Q: What does r2SCAN on HSE06 geometries give for Fe on Ga's site next to Sc on Ga's site in wurtzite GaN (P63mc) (charge 0, spin 5/2, about C1 symmetry, nucleus: N with 3 Ga at 1.94 to 1.95 Å and 1 Fe at 1.97 Å, 1.97 Å from the atom with the most spin, mean of 2 alike)?
A: The CQ(¹⁴N) is -0.73 MHz and the atomic spin population (Voronoi partitioning) is 0.180 electrons.

Q: What does r2SCAN on HSE06 geometries give for Li on Al's site next to O on N's site in wurtzite AlN (P63mc) (charge +1, spin 1, about Cs symmetry, nucleus: N with 4 Al at 1.88 to 1.90 Å, 2.93 Å from the atom with the most spin, mean of 2 alike)?
A: The CQ(¹⁴N) is 0.21 MHz and the atomic spin population (Voronoi partitioning) is 0.046 electrons.